First-principles data

crystal & symmetry & system & theory & remark & result \\
\hline
ordered Mg$_{0.25}$Hg$_{0.75}$Se$_{0.75}$Te$_{0.25}$ & P3m1 & ε$_{biax}$ = -1.5% in the (11$\bar{2}$0) plane & r2SCAN & - & energy relative to the unstrained cell 2.541 meV/atom; mean in-plane stress, positive in tension -0.890 GPa \\
F$_{6}$MgTi & P$\bar{3}$1c & under uniaxial strain of -3% in the [0001] direction & PET-MAD-S 1.6 (machine-learned potential) & - & energy relative to the unstrained cell 3.416 meV/atom; uniaxial stress, positive in tension -2.965 GPa \\
GeHf$_{2}$ & I4/mcm & ε = +1.5% along [001], all other strain components zero & MACE-MPA-0 (machine-learned potential) & - & energy relative to the unstrained cell 3.015 meV/atom; uniaxial stress, positive in tension 3.282 GPa \\
AlNaSi & P4/nmm & ε$_{biax}$ = -2% in the (001) plane & PET-OMat-S (machine-learned potential) & - & energy relative to the unstrained cell 5.200 meV/atom; mean in-plane stress, positive in tension -2.082 GPa \\
TiB & Pnma & +3% uniaxial strain along [100] & SevenNet-l3i5 (machine-learned potential) & - & energy relative to the unstrained cell 7.983 meV/atom; uniaxial stress, positive in tension 7.940 GPa \\
BaIrO$_{6}$Pt & P312 & +1% equibiaxial strain in (0001), other strain components zero & MACE-MPA-0 (machine-learned potential) & - & energy relative to the unstrained cell 2.303 meV/atom; mean in-plane stress, positive in tension 2.282 GPa \\
AgNiPd$_{6}$ & P4/mmm & ε = +1% along [001], all other strain components zero & EAM (force field) & - & energy relative to the unstrained cell 0.926 meV/atom; uniaxial stress, positive in tension 2.006 GPa \\
Zr5BSn3 & P63/mcm & +0.5% uniaxial strain along [1-100] & PET-OMat-S (machine-learned potential) & - & energy relative to the unstrained cell 0.281 meV/atom; uniaxial stress, positive in tension 0.900 GPa \\
Ba$_{3}$NbO$_{9}$SrTa & P3m1 & ε$_{biax}$ = +1% in the (0001) plane & MACE-MPA-0 (machine-learned potential) & - & energy relative to the unstrained cell 1.697 meV/atom; mean in-plane stress, positive in tension 1.655 GPa \\
Pb4CdS3Se2 & I4/mmm & -2.4% uniaxial strain along [001] & PBEsol & - & energy relative to the unstrained cell 6.804 meV/atom; uniaxial stress, positive in tension -3.618 GPa \\
Hf$_{2}$PtSe$_{10}$Zr$_{2}$ & P3m1 & under uniaxial strain of +1.5% in the [11$\bar{2}$0] direction & r²SCAN+rVV10 & - & energy relative to the unstrained cell 1.973 meV/atom; uniaxial stress, positive in tension 1.737 GPa \\
FeGeMnRh & F$\bar{4}$3m & ε$_{biax}$ = -0.8% in the (111) plane & PET-OMat-S (machine-learned potential) & - & energy relative to the unstrained cell 1.746 meV/atom; mean in-plane stress, positive in tension -2.800 GPa \\
CdZnGeSe4 & I-4 & -4.5% biaxial strain in the (001) plane & MACE-MPA-0 (machine-learned potential) & - & energy relative to the unstrained cell 21.41 meV/atom; mean in-plane stress, positive in tension -3.027 GPa \\
α-quartz GeO2 & P3121 & -3% uniaxial strain along [0001] & AM05 & - & energy relative to the unstrained cell 3.703 meV/atom; uniaxial stress, positive in tension -2.903 GPa \\
Co$_{4}$GaNi$_{3}$ & I4/mmm & ε$_{biax}$ = -1% in the (001) plane & PET-OMat-S (machine-learned potential) & - & energy relative to the unstrained cell 1.921 meV/atom; mean in-plane stress, positive in tension -2.838 GPa \\
Al$_{5}$Ni$_{4}$Ta & P4/mmm & ε$_{biax}$ = +1.5% in the (001) plane & r2SCAN & doubtful & energy relative to the unstrained cell 3.592 meV/atom \\
Cl$_{2}$HNa & Pnnm & ε = +4.5% along [010], all other strain components zero & PBEsol & - & energy relative to the unstrained cell 3.042 meV/atom; uniaxial stress, positive in tension 1.109 GPa \\
C$_{6}$H$_{5}$I$_{2}$N & P2$_{1}$2$_{1}$2$_{1}$ & ε$_{biax}$ = -1% in the (010) plane & CHGNet 0.3.0+D3(BJ) (machine-learned potential) & - & energy relative to the unstrained cell 0.095 meV/atom; mean in-plane stress, positive in tension -0.104 GPa \\
TaTiAl10 & R-3 & -1% biaxial strain in the (11-20) plane & MACE-MPA-0 (machine-learned potential) & - & energy relative to the unstrained cell 2.329 meV/atom; mean in-plane stress, positive in tension -2.423 GPa \\
Ni$_{2}$Ti$_{3}$Zn & P4/mmm & [001]–[110] shear strain: +2.25% & PET-OMat-S (machine-learned potential) & - & energy relative to the unstrained cell 1.240 meV/atom; shear stress 1.240 GPa \\
Ga$_{2}$Se$_{2}$Te & P1 & ε$_{biax}$ = +1.2% in the (001) plane & SevenNet-l3i5+D3(BJ) (machine-learned potential) & - & energy relative to the unstrained cell 1.786 meV/atom; mean in-plane stress, positive in tension 0.865 GPa \\
Mn$_{2}$Ni$_{4}$PdPt & Pmmm & ε$_{biax}$ = +0.75% in the (001) plane & MACE-MPA-0 (machine-learned potential) & - & energy relative to the unstrained cell 1.068 meV/atom; mean in-plane stress, positive in tension 1.751 GPa \\
AlCoPtTi & F$\bar{4}$3m & under uniaxial strain of -1.2% in the [001] direction & EAM (force field) & - & energy relative to the unstrained cell -0.496 meV/atom; uniaxial stress, positive in tension 0.868 GPa \\
4H-Ge & P63/mmc & +1.5% shear strain between [0001] and [11-20] & PBEsol & - & energy relative to the unstrained cell 0.597 meV/atom; shear stress 0.572 GPa \\
ordered Ba$_{0.5}$Sr$_{0.5}$ZrO$_{3}$ & Imm2 & under uniaxial strain of +1% in the [100] direction & rigid-ion Morse (force field) & - & energy relative to the unstrained cell 1.019 meV/atom; uniaxial stress, positive in tension 2.248 GPa \\
hexagonal diamond Si & - & ε$_{biax}$ = -3.6% in the (11$\bar{2}$0) plane & PBEsol & - & energy relative to the unstrained cell 33.93 meV/atom; mean in-plane stress, positive in tension -7.345 GPa \\
CoGeHf & Pnma & +2.4% equibiaxial strain in (001), other strain components zero & PBEsol & - & energy relative to the unstrained cell 19.45 meV/atom; mean in-plane stress, positive in tension 8.372 GPa \\
ordered MgSi$_{0.25}$Ge$_{0.75}$P$_{0.5}$As$_{1.5}$ & P1 & ε = +1.5% along [001], all other strain components zero & PET-OMat-S (machine-learned potential) & - & energy relative to the unstrained cell 1.584 meV/atom; uniaxial stress, positive in tension 1.390 GPa \\
F$_{6}$HPd & C2/m & ε$_{biax}$ = +0.75% in the (001) plane & r²SCAN+D3(BJ) & - & energy relative to the unstrained cell -0.332 meV/atom; mean in-plane stress, positive in tension 0.308 GPa \\
K$_{2}$O$_{6}$TaZr & Fm$\bar{3}$m & ε$_{biax}$ = +2.25% in the (001) plane & SevenNet-l3i5 (machine-learned potential) & - & energy relative to the unstrained cell 14.38 meV/atom; mean in-plane stress, positive in tension 6.877 GPa \\
In$_{2}$Ir & Fddd & under uniaxial strain of -0.75% in the [100] direction & MACE-MPA-0 (machine-learned potential) & - & energy relative to the unstrained cell 0.460 meV/atom; uniaxial stress, positive in tension -0.963 GPa \\
As$_{2}$O$_{6}$Ra & P$\bar{3}$1m & under uniaxial strain of +0.8% in the [1$\bar{1}$00] direction & SOGGA & - & energy relative to the unstrained cell 0.423 meV/atom; uniaxial stress, positive in tension 1.386 GPa \\